Computed values

A nanosheet of Po₂Bi₂S [R3̄m, No. 166] (1L) was studied in SG4, where its calculated band gap equals 0.58 eV.

BaZnIn [C2/m] was studied in SG4, where its density of states within about 0.4 eV of the Fermi level equals 0.692 states/eV per atom.

Within r2SCAN+SOC, Mg substituting for Al (site 1 of 2) in D022 NbAl3 [I4/mmm] (1 in 27) is found to have a density of states within about 0.4 eV of the Fermi level of 0.207 states/eV per atom.

Within r²SCAN, As substituting for Sb (next to 4 Al) in GaAl3Sb4 [Amm2] (1 in 16) is found to have a lattice constant a of 4.345 Å, a lattice constant b of 8.682 Å, a lattice constant c of 12.27 Å, a mean distance from the doped site to its 4 nearest neighbours of 2.509 Å and a change in volume per atom of -1.594 %.

PtCu6 [P-1] was studied in PBEsol, where its volume equals 12.0 Å³ per atom.

Within HSE06, the SrLaNiO₄(100) surface [I4mm, No. 107] (3.8-Å-thick slab) is found to have an electron affinity of 3.78 eV.

Within HSE06, a Ti substitutional on Sb in famatinite Cu₃SbS₄ [I4̄2m, No. 121] (site fraction 1/4) is found to have a density of states within about 0.4 eV of the Fermi level of 0.336 states/eV per atom.

Within HSE06, PdFe₄Ni₂ [P1̄, No. 2] is found to have a calculated band gap of 0.00 eV.

Within r²SCAN, the neutral Zn vacancy (next to 4 Cu, 2 Rh and 6 Zn) in RhCu₂Zn₅ [C2/m, No. 12] (32-site supercell) is found to have a mean outward shift of the defect site's first shell of neighbours of -0.042 Å and a largest shift of a host atom of 0.163 Å.

An I substitutional on Se in Y₅SnSe₄ [I4/m, No. 87] (site fraction 1/12) was studied in OFR2 (remark: doubtful: it includes the strain energy of another functional's geometry), where its substitution energy equals 2.15 eV.

A Br substitutional on Te (site 2 of 5) in ordered PtS₀.₇₅Te₁.₂₅ [P3m1, No. 156] (site fraction 1/20) was studied in r2SCAN+D3(BJ), where its lattice constant a equals 3.871 Å, its lattice constant c equals 20.58 Å, its mean distance from the doped site to its 3 nearest neighbours equals 2.753 Å and its change in volume per atom equals 0.059 %.

Within vdW-DF, the neutral Sr vacancy in Sr₂RhCoSi₂ [P4̄m2, No. 115] (24-site supercell) is found to have a density of states within about 0.4 eV of the Fermi level of 0.575 states/eV per atom.

the ordered Hf₀.₅Ti₁.₅Cu(110) surface [P4mm, No. 99] (4.2-Å-thick slab) was studied in vdW-DF3-opt1 (remark: doubtful: it includes the strain energy of another functional's geometry), where its surface energy equals 2.08 J/m².

BaAgNiF₆ [C2, No. 5] was studied in PBEsol, where its largest spin moment on one atom equals 1.087 μB.

Within HISS, a neutral Sr vacancy in Sr2Cu4GeP3 [P-4m2] (40-atom cell) is found to have a density of states within about 0.4 eV of the Fermi level of 0.264 states/eV per atom.

Within r2SCAN+D3(BJ), a Li substitutional on Cd in Cd₂GeAs₄ [Pnma, No. 62] (site fraction 1/8) (remark: doubtful: the k-points may have missed a band edge, or a crossing of bands) is found to have a calculated widest gap near the Fermi level of 0.515 eV.

Within LDA, a Bi substitutional on Ti (6-fold site) in Ti₂Co [Fd3̄m, No. 227] (site fraction 1/16) (remark: doubtful: it includes the strain energy of another functional's geometry) is found to have a substitution energy of 0.89 eV.

TlBi₂Cl₇ [P1̄, No. 2] was studied in HSE06, where its calculated widest gap near the Fermi level equals 3.956 eV and its calculated gap between filled and empty levels equals 3.956 eV.

Within PET-MAD-S 1.6 (machine-learned potential), a Sb substitutional on Ge in YTaGe [P4/nmm, No. 129] (site fraction 1/8) is found to have a substitution energy of 0.08 eV.

Within r2SCAN+rVV10, the neutral vanadium vacancy (next to 3 C and 3 N) in Nb₂VCN₂ [P3m1, No. 156] (48-atom supercell, referenced to the pure elements) (remark: doubtful: it includes the strain energy of another functional's geometry) is found to have a formation energy of 4.15 eV.

Within r²SCAN, a Hf substitutional on Ta in TaNb₂Ge₆ [C222, No. 21] (site fraction 1/4) is found to have a density of states within about 0.4 eV of the Fermi level of 0.314 states/eV per atom.

Within PBEsol, HgSbAs [R3m, No. 160] is found to have a lowest optical phonon at the zone centre (negative if imaginary) of 46.03 cm⁻¹.

the ZnIn₄P₄S(112̄0) surface [R3m, No. 160] (8.2-Å-thick slab) was studied in r²SCAN, where its electron affinity equals 3.88 eV.

An Ag substitutional on Ru in Ru₃Pt [P6₃/mmc, No. 194] (site fraction 1/18) was studied in SCAN+rVV10, where its density of states within about 0.4 eV of the Fermi level equals 1.021 states/eV per atom.